First-principles data

Calculations on a near-interface Si vacancy with added H at Si4O5N2 on Si(001) (z = 3.4 Å into Si, with z = 0 at interface 1) with r2SCAN meta-GGA (remark: one site in one model; a nearby site is lower; a lower state of another sort isn't counted; a broken-symmetry spin state; not checked against measurements) yield a passivation reaction energy (negative if exothermic) exchanging atoms with H2 molecules (Fermi level at mid-gap of Si) of -0.95 eV.

With RPBE//rev-vdW-DF2, we obtain for the reaction CN* → C* + N* on Mo(321) precovered with 9.0 C per nm² (1.11 nm² cell) (remark: not checked against measurements; the surface itself rearranges; the search may have missed a lower arrangement of the layer; may include a further rebuilding of the surface) a reaction energy (each species adsorbed separately) of -0.66 eV.

With r2SCAN on r2SCAN+rVV10 geometries, we obtain for a surface Ga atom (bonded to 5 O; 1.6 Å below the adsorbate-free surface's top heavy atom) beside reacted SiH(NMe2)3 (split into C4H12N2Si (on Ga and O), H (on Ga) and C2H6N (on Ga)) on bare β-Ga2O3(010) (coverage 0.73 per nm²) (remark: the surface is metastable, as it has a lower form; other products may be lower) a Bader charge of Ga (ground state) of 1.92 e and a Bader charge of Ga (with the core hole, counting its charge) of 2.28 e.

Calculations on cleavage of EtCp from Al(CH3CH(CH2)CH3)2(EtCp)*, giving adsorbed Al(CH3CH(CH2)CH3)2* and EtCp*, on Al/Ir-terminated IrAl(110) with harmonic transition-state theory on RPBE//rev-vdW-DF2 (remark: an adsorbate's ring lies on the surface, and has nearly left its metal; no saddle was found on the path) yield a log10 of the forward rate constant in s⁻¹ (200 °C) of 13.0, a log10 of the forward rate constant in s⁻¹ (300 °C) of 13.1 and a log10 of the forward rate constant in s⁻¹ (400 °C) of 13.1.

With r2SCAN-D4/SMD//B3LYP-D4, we obtain for the aqueous oxidation of the Si-As bond of SiH2(OH)-AsH2 (a cluster model of arsenic-doped silicon) by H2O2 with HCl (3 further explicit waters, etchant at 1 mol/L, its parts already together, an alternative to the lowest path found, multistep oxidation) (remark: this method missed its lab check) a Gibbs energy barrier at 25 °C (largest rise from the reactants or any minimum reached first) of 53.8 kJ/mol.

With harmonic transition-state theory on RPBE//rev-vdW-DF2, we obtain for the reaction Ru(PhEt)(chd)* → Ru(chd)* + PhEt* on Ru(10-15) precovered with 5.9 CO per nm² (1.69 nm² cell, PhEt: ethylbenzene, chd: 1,3-cyclohexadiene) (remark: a bond is so stretched that an adsorbate may be little more than its pieces; an adsorbate's ring lies on the surface, and has nearly left its metal; may be too fast, as any rise to the separated fragments isn't counted; the reactant is unbound in this method, so this means little) a log10 of the forward rate constant in s⁻¹ (200 °C) of 12.4, a log10 of the forward rate constant in s⁻¹ (300 °C) of 12.5 and a log10 of the forward rate constant in s⁻¹ (400 °C) of 12.6.

Calculations on an ordered monolayer of the amine C18H39N (R-NH2 → RNH2*, R = octadecyl) on bare β-Mo2N(001) (5.54 molecules per nm², 1 per cell) with BEEF-vdW on rev-vdW-DF2 geometries (remark: not checked against measurements; r2SCAN+rVV10's magnetism here may be an artefact; the uncoated surface has a lower, rebuilt form) yield a reaction energy per molecule (from the uncoated surface and the gas, negative if favourable) of -1.55 eV.

Calculations on the etch step (*C)2CF2 + H(g) → (*C)CHF2 + *C• (H• breaking the C-C back bond; once the site has reacted with 1 F2) on F-terminated diamond(100)-(2×1) with one F per dimer atom (simulation cell with a 1.01 nm² cross-section parallel to the surface) with r2SCAN+rVV10 (remark: this method missed its lab check on barriers; semilocal DFT tends to lower or remove radicals' barriers) yield an activation barrier (from the adsorbed state) of 1.45 eV, a transition-state energy (relative to the separated reactants) of 1.40 eV, a reverse barrier of 3.67 eV and an overall barrier (largest rise from any state to a later one) of 1.45 eV.

With HSE06 on r2SCAN geometries, we obtain for an O atom (bonded to 1 In, 1 Ga and 2 Zn; 3.09 Å from the defect) at interstitial H (charge -1; as a hydroxyl; nearest metals Zn at 2.5 Å, Zn at 2.6 Å, In at 2.8 Å, Ga at 3.0 Å and In at 3.2 Å) in amorphous oxide with a metal composition of In:Ga:Zn = 2:1:3 (remark: such values missed their lab check; a learned potential made the glass; it may ionize in a larger cell; metals trap two of the electrons, and in HSE06 such forms are almost never as stable as charge +1; includes a lasting rearrangement of the glass; the sign means little, as η is near 1) a quadrupole coupling C_Q of ¹⁷O of -2.19 MHz.

Calculations on the gas-phase abstraction MoH2(EtCp)2 + CH3 → MoH(EtCp)2 + CH4 with ωB97M-V//ωB97X-D3(BJ) (remark: this method missed its lab check on activation energies) yield an activation enthalpy at 298 K (from separated reactants, doublet path) of 3.6 kJ/mol.

Calculations on the band of the torsion of OH bonded to Ga (one mode per cell) at the reacting site before the step O-GaMe2* + H2O → O-GaMe(OH)* + CH4 (earlier: GaMe3 binds at O-H and loses Me as CH4) on amorphous InGaZnO4 with 6.9 OH per nm² (1.2 nm² cell) with r2SCAN+rVV10 (remark: not checked against measurements; one small patch, and a learned potential made the glass) yield an infrared intensity (per cell, field normal to the surface) of 12 km/mol.

With r2SCAN+rVV10, we obtain for a gain peak (mostly the antisymmetric C-H stretch of CH3 bonded to O) in the infrared difference spectrum (after less before, reacting groups only, field normal to the surface, 20 cm-1 line width) of the step Si-H* + Hf(MeCp)2Me(OMe) → Si-Hf(MeCp)2(OMe)* + CH4 on H–Si(100)(2×1) with one Si–H bond per dimer atom (cell covering 1.2 square nanometres) (remark: the product may have lower forms) a harmonic wavenumber of 3037 cm-1.

With r2SCAN on r2SCAN+rVV10 geometries, we obtain for 2H-MoS2 (space group P63/mmc) with Nb replacing 3.12% of the Mo atoms (5.8×10²⁰ cm⁻³) (bulk layered material, ordered neutral dopants, lattice constants fixed at pristine r2SCAN+rVV10 values, SOC neglected) (remark: the same calculation in HSE06 missed its lab check) a theoretical change in the band gap (undoped host with as many holes in jellium) of 0.007 eV, an optical effective mass (undoped host with as many holes in jellium) of 0.848 m_e and a unscreened plasma energy (undoped host with as many holes in jellium) of 0.968 eV.

With HSE06 ΔSCF on r2SCAN geometries, we obtain for the Ta_Hf–V_O pair in hafnium zirconium oxide HfZrO4 in Pc, monoclinic (polar orthorhombic phase, Hf and Zr in alternate (001) planes, charge -3, on the O site with 2 Zr at 2.04 to 2.16 Å and 1 Hf at 2.13 Å, atom: Ta with 5 O at 2.07 to 2.49 Å and 1 Zr at 2.79 Å, part of the defect) (remark: such values missed their lab check, which had only other elements; the frozen core may make Ta's shifts 10 to 20% too large) a core-level Ta 4f binding-energy shift (relative to Ta on Hf's site at charge +1) of -5.04 eV.

With PBEsol ΔSCF on r2SCAN+rVV10 geometries, we obtain for an O atom (in C3CoNO4; bonded to C; O-C 1.17 Å) of reacted Co(CO)3(NO) (split into C2CoNO3 (on Ir) and CO (on Ir and O)) on Ir(111) surface with a 1/4 ML (2×2) oxygen overlayer in fcc hollow sites (θ = 0.98 nm⁻²) (remark: its lab check passed, but had no case like this; other products may be lower) a core-level O 1s binding energy (from the Fermi level, calibrated to one measured line) of 531.10 eV.

Calculations on a Si atom (bonded to 3 C at 1.82 to 1.83 Å; 2.1 Å from the defect's centre; 6.1 Å into the 4H-SiC from the interface at the C face (000-1) of 4H-SiC) at a C vacancy (charge +2; 6.4 Å into the 4H-SiC from the interface at the Si face (0001) of 4H-SiC) in a stack of SiO2 on the polar faces of 4H-SiC with PBEsol ΔSCF on HSE06 geometries (remark: atoms' shifts narrowly missed their lab check; one small model of the interface; the frozen core made Si's shifts 12% too large in test molecules) yield a core-level Si 2p binding-energy shift (relative to the mean line inside the 4H-SiC without the defect) of 1.00 eV, an initial-state part of the Si 2p shift (relative to the mean line inside the 4H-SiC without the defect) of 1.44 eV and a final-state (screening) part of the Si 2p shift (relative to the mean line inside the 4H-SiC without the defect) of -0.44 eV.